Crystal, System, Theory, Remark, Result
amorphous In-Zn mixed oxide with a molar In-to-Zn ratio of 1:3, "Zn atom (bonded to 4 O; 2.36 Å from the defect) at interstitial H (charge -1; as a hydroxyl; nearest metals Zn at 2.4 Å, Zn at 2.9 Å, In at 2.9 Å, Zn at 2.9 Å and In at 3.0 Å)", HSE06 on r²SCAN geometries, "such values missed their lab check; a learned potential made the glass; it may ionize in a larger cell; metals trap two of the electrons, and in HSE06 such forms are almost never as stable as charge +1; includes a lasting rearrangement of the glass", quadrupole coupling C_Q of ⁶⁷Zn 14.5 MHz
amorphous In-Zn mixed oxide with a molar In-to-Zn ratio of 1:5, "Zn atom (bonded to 4 O; 3.47 Å from the defect) at interstitial H (charge -1; as H on metal; nearest metals Zn at 1.7 Å, In at 1.9 Å, In at 2.8 Å, Zn at 2.8 Å and Zn at 2.9 Å)", LAK on r²SCAN geometries, such values missed their lab check; a learned potential made the glass; usually not the lowest form at this charge, quadrupole coupling C_Q of ⁶⁷Zn 27.0 MHz
amorphous Ga-Zn oxide (Ga:Zn = 1:2), "Zn atom (bonded to 4 O at 1.88 to 2.21 Å), defect-free, quenched sample 5", r²SCAN with semicore states, such values missed their lab check; a learned potential made the glass, quadrupole coupling C_Q of ⁶⁷Zn 32.8 MHz
amorphous oxide with a metal composition of In:Ga:Zn = 5:1:6, "Zn atom (with a share of the trapped electrons; neighbours O at 1.93, 2.01 and 2.09 Å; nearest metal In at 2.62 Å; 4.12 Å from the defect) at interstitial H (charge -1; as a hydroxyl; nearest metals Ga at 2.4 Å, In at 2.5 Å, Ga at 2.5 Å, Zn at 2.6 Å and Zn at 2.6 Å)", HSE06 on r²SCAN geometries, "such values missed their lab check; a learned potential made the glass; it may ionize in a larger cell; metals trap two of the electrons, and in HSE06 such forms are almost never as stable as charge +1; includes a lasting rearrangement of the glass; the sign means little, as η is near 1", quadrupole coupling C_Q of ⁶⁷Zn -16.4 MHz; field-gradient asymmetry η 0.95
amorphous oxide with a metal composition of In:Ga:Zn = 1:2:1, "Zn atom (neighbours O at 1.85, 1.88, 2.13 and 2.25 Å; nearest metal Ga at 3.03 Å; 2.21 Å from the defect) at an O vacancy (charge +2; the missing O was bonded to 2 Ga and 2 Zn; nearest metals Ga at 2.1 Å, Zn at 2.2 Å, Zn at 2.5 Å, Ga at 2.6 Å and Ga at 3.4 Å)", LAK on r²SCAN geometries, "such values missed their lab check; a learned potential made the glass; the sign means little, as η is near 1", quadrupole coupling C_Q of ⁶⁷Zn 47.7 MHz; field-gradient asymmetry η 0.96
amorphous Ga-Zn mixed oxide with a molar Ga-to-Zn ratio of 1:1, "Zn atom (bonded to 4 O; 3.45 Å from the defect) at an O vacancy (charge +2; the missing O was bonded to 2 Ga and 1 Zn; nearest metals Ga at 2.7 Å, Ga at 3.2 Å, Ga at 3.3 Å, Zn at 3.4 Å and Ga at 3.5 Å)", HSE06 on r²SCAN geometries, such values missed their lab check; a learned potential made the glass; includes a lasting rearrangement of the glass, quadrupole coupling C_Q of ⁶⁷Zn 14.2 MHz
a-InGaZnO4 at a low density of 5.53 g/cm³, "Zn atom (bonded to 5 O; to 4 O without the defect; 3.85 Å from the defect) at an O vacancy (charge +2; the missing O was bonded to 1 In, 1 Ga and 2 Zn; nearest metals Zn at 1.5 Å, Ga at 2.3 Å, In at 2.4 Å, Ga at 3.2 Å and Zn at 3.3 Å)", LAK on r²SCAN geometries, "such values missed their lab check; a learned potential made the glass; the sign means little, as η is near 1", quadrupole coupling C_Q of ⁶⁷Zn -14.4 MHz
amorphous Ga-Zn mixed oxide with a molar Ga-to-Zn ratio of 1:5, "Zn atom (bonded to 3 O; to 4 O without the defect; 3.96 Å from the defect) at interstitial H (charge -1; as a hydroxyl; nearest metals Zn at 2.4 Å, Zn at 2.5 Å, Zn at 2.5 Å, Zn at 2.6 Å and Ga at 2.8 Å)", HSE06 on r²SCAN geometries, "such values missed their lab check; a learned potential made the glass; metals trap two of the electrons, and in HSE06 such forms are almost never as stable as charge +1; includes a lasting rearrangement of the glass", quadrupole coupling C_Q of ⁶⁷Zn 49.7 MHz
amorphous oxide with a metal composition of In:Ga:Zn = 1:3:6, "Zn atom (neighbours O at 1.88, 1.90, 1.92 and 2.21 Å; nearest metal Zn at 2.94 Å; 2.33 Å from the defect) at interstitial H (charge +1; as a hydroxyl; nearest metals Zn at 2.3 Å, Ga at 2.5 Å, Ga at 2.6 Å, Zn at 2.7 Å and Ga at 3.1 Å)", r2SCAN, such values missed their lab check; a learned potential made the glass, quadrupole coupling C_Q of ⁶⁷Zn 37.7 MHz; field-gradient asymmetry η 0.25
amorphous oxide with a metal composition of In:Ga:Zn = 1:1:2, "Zn atom (bonded to 4 O; 3.79 Å from the defect) at an O vacancy holding one H (charge -1; as H on metal; the missing O was bonded to 1 In, 1 Ga and 1 Zn; nearest metals Ga at 1.7 Å, In at 2.2 Å, Zn at 2.4 Å, Zn at 3.1 Å and Zn at 3.2 Å)", HSE06 on r²SCAN geometries, "such values missed their lab check; a learned potential made the glass; it may ionize in a larger cell; metals trap two of the electrons, and in HSE06 such forms are almost never as stable as charge +1", quadrupole coupling C_Q of ⁶⁷Zn -9.8 MHz
amorphous In-Zn mixed oxide with a molar In-to-Zn ratio of 1:2, "Zn atom (bonded to 4 O; 3.31 Å from the defect) at an O vacancy with one H 2.9 Å away (charge -1; as H on metal; the missing O was bonded to 1 In and 3 Zn; the metals nearest to the vacant site are Zn at 1.5 Å, Zn at 1.6 Å, Zn at 1.9 Å, In at 2.7 Å and In at 2.9 Å)", HSE06 on r²SCAN geometries, "such values missed their lab check; a learned potential made the glass; metals trap two of the electrons, and in HSE06 such forms are almost never as stable as charge +1", quadrupole coupling C_Q of ⁶⁷Zn 22.3 MHz
amorphous In-Ga-Zn oxide (In:Ga:Zn = 2:3:1), "Zn atom (bonded to 4 O at 1.89 to 2.14 Å), defect-free, quenched sample 4", LAK on r²SCAN geometries, such values missed their lab check; a learned potential made the glass, quadrupole coupling C_Q of ⁶⁷Zn 36.0 MHz
amorphous oxide with a metal composition of In:Ga:Zn = 1:1:4, "Zn atom (bonded to 4 O; 3.61 Å from the defect) at an O vacancy holding one H (charge -1; as H on metal; the missing O was bonded to 2 Ga and 2 Zn; nearest metals Zn at 1.3 Å, Ga at 1.9 Å, Ga at 2.4 Å, Zn at 2.5 Å and Zn at 2.9 Å)", r2SCAN, "such values missed their lab check; a learned potential made the glass; metals trap two of the electrons, and in HSE06 such forms are almost never as stable as charge +1", quadrupole coupling C_Q of ⁶⁷Zn 12.8 MHz; field-gradient asymmetry η 0.57
amorphous Ga-Zn mixed oxide with a molar Ga-to-Zn ratio of 2:1, "Zn atom (with a share of the trapped electrons; neighbours O at 2.04, 2.05 and 2.07 Å; nearest metal Ga at 2.42 Å; 5.19 Å from the defect) at interstitial H (charge -1; as a hydroxyl; nearest metals Ga at 2.4 Å, Ga at 2.6 Å, Ga at 2.8 Å, Ga at 2.9 Å and Ga at 3.1 Å)", LAK on r²SCAN geometries, such values missed their lab check; a learned potential made the glass; metals trap two of the electrons, quadrupole coupling C_Q of ⁶⁷Zn 15.7 MHz; field-gradient asymmetry η 0.76
amorphous In-Zn mixed oxide with a molar In-to-Zn ratio of 2:1, "Zn atom (bonded to 4 O; to 5 O without the defect; 2.96 Å from the defect) at interstitial H (charge -1; as H on metal; nearest metals In at 2.0 Å, In at 2.1 Å, In at 2.8 Å, In at 3.0 Å and Zn at 3.0 Å)", LAK on r²SCAN geometries, such values missed their lab check; a learned potential made the glass; usually not the lowest form at this charge; includes a lasting rearrangement of the glass, quadrupole coupling C_Q of ⁶⁷Zn -36.9 MHz
amorphous In-Zn mixed oxide with a molar In-to-Zn ratio of 1:1, "Zn atom (bonded to 4 O; 3.79 Å from the defect) at interstitial H (charge +1; as a hydroxyl; nearest metals In at 2.4 Å, Zn at 2.4 Å, In at 2.7 Å, Zn at 2.7 Å and In at 2.7 Å)", HSE06 on r²SCAN geometries, such values missed their lab check; a learned potential made the glass, quadrupole coupling C_Q of ⁶⁷Zn 23.8 MHz
amorphous oxide with a metal composition of In:Ga:Zn = 2:1:3, "Zn atom (bonded to 5 O at 1.89 to 2.41 Å), defect-free, quenched sample 4", LAK on r²SCAN geometries, such values missed their lab check; a learned potential made the glass, quadrupole coupling C_Q of ⁶⁷Zn -22.3 MHz
amorphous In-Ga-Zn oxide (In:Ga:Zn = 3:1:2), "Zn atom (bonded to 3 O and 1 H; to 4 O without the defect; 1.88 Å from the defect) at an O vacancy holding one H (charge +1; as H on metal; the missing O was bonded to 1 In and 2 Zn; nearest metals Zn at 1.9 Å, Zn at 2.0 Å, In at 2.1 Å, In at 3.3 Å and Ga at 3.4 Å)", LAK on r²SCAN geometries, "such values missed their lab check; a learned potential made the glass; the sign means little, as η is near 1", quadrupole coupling C_Q of ⁶⁷Zn 21.0 MHz
amorphous oxide with a metal composition of In:Ga:Zn = 5:1:3, "Zn atom (bonded to 4 O; 3.85 Å from the defect) at interstitial H (charge -1; as a hydroxyl; nearest metals In at 2.3 Å, Zn at 2.5 Å, In at 2.5 Å, In at 2.7 Å and Zn at 3.0 Å)", HSE06 on r²SCAN geometries, "such values missed their lab check; a learned potential made the glass; metals trap two of the electrons, and in HSE06 such forms are almost never as stable as charge +1; includes a lasting rearrangement of the glass", quadrupole coupling C_Q of ⁶⁷Zn 21.0 MHz
amorphous In-Zn mixed oxide with a molar In-to-Zn ratio of 5:1, "Zn atom (neighbours O at 1.95, 2.00 and 2.07 Å; H at 1.65 Å; nearest metal In at 3.10 Å; 1.65 Å from the defect) at an O vacancy holding two H (charge 0; as two H on metals; the missing O was bonded to 2 In and 1 Zn; nearest metals Zn at 2.0 Å, In at 2.2 Å, In at 2.5 Å, Zn at 2.7 Å and In at 3.5 Å)", r2SCAN, such values missed their lab check; a learned potential made the glass; includes a lasting rearrangement of the glass, quadrupole coupling C_Q of ⁶⁷Zn 12.8 MHz; field-gradient asymmetry η 0.39
amorphous Ga-Zn mixed oxide with a molar Ga-to-Zn ratio of 5:1, "Zn atom (with a share of the trapped electrons; neighbours O at 1.96, 2.00 and 2.09 Å; nearest metal Ga at 2.45 Å; 3.05 Å from the defect) at interstitial H (charge -1; as a hydroxyl; nearest metals Ga at 2.3 Å, Ga at 2.6 Å, Ga at 2.7 Å, Zn at 3.0 Å and Ga at 3.2 Å)", HSE06 on r²SCAN geometries, such values missed their lab check; a learned potential made the glass; metals trap two of the electrons; includes a lasting rearrangement of the glass, quadrupole coupling C_Q of ⁶⁷Zn 20.3 MHz; field-gradient asymmetry η 0.67
amorphous oxide with a metal composition of In:Ga:Zn = 1:3:2, "Zn atom (bonded to 5 O; 3.36 Å from the defect) at an O vacancy with one H 3.8 Å away (charge -1; as H on metal; the missing O was bonded to 3 Ga; the metals nearest to the vacant site are Ga at 1.4 Å, In at 2.1 Å, Zn at 2.4 Å, Ga at 3.3 Å and Ga at 3.4 Å)", HSE06 on r²SCAN geometries, "such values missed their lab check; a learned potential made the glass; metals trap two of the electrons, and in HSE06 such forms are almost never as stable as charge +1", quadrupole coupling C_Q of ⁶⁷Zn -11.0 MHz
amorphous oxide with a metal composition of In:Ga:Zn = 1:4:1, "Zn atom (neighbours O at 1.91, 2.23 and 2.26 Å; H at 1.73 Å; nearest metal Ga at 2.91 Å; 1.73 Å from the defect) at an O vacancy holding two H (charge 0; as two H on metals; the missing O was bonded to 1 In, 1 Ga and 1 Zn; nearest metals Zn at 2.1 Å, Ga at 2.2 Å, In at 2.6 Å, Ga at 2.8 Å and Zn at 3.1 Å)", HSE06 on r²SCAN geometries, such values missed their lab check; a learned potential made the glass, quadrupole coupling C_Q of ⁶⁷Zn -35.5 MHz; field-gradient asymmetry η 0.86
amorphous oxide with a metal composition of In:Ga:Zn = 2:1:2, "Zn atom (bonded to 4 O; 3.26 Å from the defect) at interstitial H (charge -1; as H on metal; nearest metals In at 1.8 Å, In at 2.0 Å, Zn at 2.4 Å, Zn at 2.7 Å and In at 3.2 Å)", HSE06 on r²SCAN geometries, such values missed their lab check; a learned potential made the glass; usually not the lowest form at this charge, quadrupole coupling C_Q of ⁶⁷Zn -10.3 MHz